Calculated properties

Au at the Si position ($\mathrm{Au_{Si}}$) in alpha-quartz SiO$_2$ (P3$_2$21, trigonal) (net spin moment: 2 μB for charge +1, 1 μB for charge 0) was studied in hybrid DFT (HSE06), where its trap level E$_t$ − E$_v$ (+1/0) equals 0.81 eV and its trap depth E$_c$ − E$_t$ (+1/0) equals 7.01 eV.

oxygen vacancy, amorphous InGaZnO$_4$, 3 K/ps cooling (168-atom supercell, sample 2, E$_F$ at the CBM, referenced to ½O$_2$) was studied in HISS (remark: a learned potential made the glass; not checked against measurements), where its minimum formation energy among the sites for charge +2 equals 3.23 eV and its minimum formation energy among the sites for charge 0 equals 3.30 eV.